At the r²SCAN+rVV10 level, the reaction C4H9S* + H* → BuSH at a full inhibitor layer of butanethiol (bound by BuSH + OH* → C4H9S* + H2O; 3.8 per nm²) on surface-hydroxylated (-111)-oriented monoclinic HfO2 carrying 2.3 terminally bound and 2.3 bridged OH per nm² (1.31 nm² cell) (remark: the saddle may be that of another motion) shows a H-S distance at the transition state (a bond that the reaction forms) of 1.34 Å, a O-H distance at the transition state (a bond that the reaction breaks) of 4.25 Å, a S-Hf distance at the transition state (a bond that the reaction breaks) of 2.73 Å, a lower bound on the transition state's imaginary frequency of 199 cm-1 and a zero-point correction to the activation barrier of -0.07 eV.

At the r²SCAN+rVV10 level, the reaction CH3S* + H2O → MeSH + OH* at a full inhibitor layer of methanethiol (bound by MeSH → CH3S* + ½ H2; 8.1 per nm²) on bare W(110) (1.48 nm² cell) (remark: other bonds change too) shows a H-S distance at the transition state (a bond that the reaction forms) of 1.52 Å, a O-H distance at the transition state (a bond that the reaction breaks) of 1.35 Å, a S-W distance at the transition state (a bond that the reaction breaks, shorter of two) of 2.85 Å, a S-W distance at the transition state (a bond that the reaction breaks, longer of two) of 3.46 Å, a lower bound on the transition state's imaginary frequency of 829 cm-1 and a zero-point correction to the transition-state energy (relative to the separated reactants) of -0.04 eV.

According to r²SCAN+rVV10, the reaction C4H9S* + H* → BuSH at a full inhibitor layer of butanethiol (bound by BuSH + OH* → C4H9S* + H2O; 5.8 per nm²) on hydroxylated hexagonal La2O3(0001), with 10.0 OH per nm² (1.20 nm² cell) (remark: the slab has a lower form; the surface has many forms, and lower ones may exist) has a H-S distance at the transition state (a bond that the reaction forms) of 1.46 Å, a O-H distance at the transition state (a bond that the reaction breaks) of 1.53 Å, a S-La distance at the transition state (a bond that the reaction breaks, shortest of 3) of 3.29 Å, a S-La distance at the transition state (a bond that the reaction breaks, longest of 3) of 3.78 Å, a lower bound on the transition state's imaginary frequency of 391 cm-1 and a zero-point correction to the activation barrier of -0.13 eV.